Calculated properties

Calculations on the (001) surface of Ni8Al [I4/mmm] (3.5 Å film) with optPBE-vdW (remark: doubtful: it includes the strain energy of another functional's geometry) yield a specific surface energy of 2.23 J m-2.
Calculations on the (110) surface of monoclinic La3NTeSe [P21/m, No. 11] (3.8 Å thick) with HSE06 hybrid DFT (remark: doubtful: it includes the strain energy of another functional's geometry) yield a specific surface energy of 0.65 J m-2.
With vdW-DF3-opt1, we obtain for the (010) surface of Ag2HgSiS3Te [Cm] (7.9 Å film) (remark: doubtful: it includes the strain energy of another functional's geometry) a specific surface energy of 0.38 J m-2.
Calculations on the (0001) surface of Mg4PdZn2 [R-3m] (21.6 Å film) with HSE06 hybrid DFT (remark: doubtful: it includes the strain energy of another functional's geometry) yield a specific surface energy of 0.74 J m-2.
Calculations on the (110) surface of tetragonal Mg3Sc4Cu intermetallic [P4/mmm, No. 123] (11.5 Å thick) with MACE-MPA-0 (machine-learned potential) yield a specific surface energy of 1.03 J m-2.
Calculations on the (010) surface of monoclinic potassium ruthenium lead oxide (KRuPb2O6) [P21/c, No. 14] (9.4 Å thick) with HSE06 hybrid DFT (remark: doubtful: it includes the strain energy of another functional's geometry) yield a specific surface energy of 0.12 J m-2.
With DFT (PBEsol), we obtain for the (10-10) surface of Sc4PtCu2Ga [R-3m] (6.6 Å film) a specific surface energy of 1.60 J m-2.
With BEEF-vdW, we obtain for the (010) surface of orthorhombic RuIrCo3 intermetallic [Imm2, No. 44] (7.1 Å thick) (remark: doubtful: it includes the strain energy of another functional's geometry) a specific surface energy of 2.68 J m-2.
Calculations on the (110) surface of V5Mo4Rh [P4/mmm] (8.6 Å film) with PET-OMat-S (machine-learned potential) yield a specific surface energy of 2.53 J m-2.
With DFT (PBEsol), we obtain for the (010) surface of orthorhombic MgY3Pd2CuAl2 [Amm2, No. 38] (18.5 Å thick) a specific surface energy of 1.57 J m-2.
With DFT-LDA, we obtain for the (100) surface of orthorhombic calcium titanium nitride (CaTi2N3) [Immm, No. 71] (9.9 Å thick) (remark: doubtful: it includes the strain energy of another functional's geometry) a specific surface energy of 2.08 J m-2.
With HSE06 hybrid DFT, we obtain for the (10-10) surface of hexagonal Ti3Pd3Ge2Si [P-62m, No. 189] (17.0 Å thick) (remark: doubtful: it includes the strain energy of another functional's geometry) a specific surface energy of 2.15 J m-2.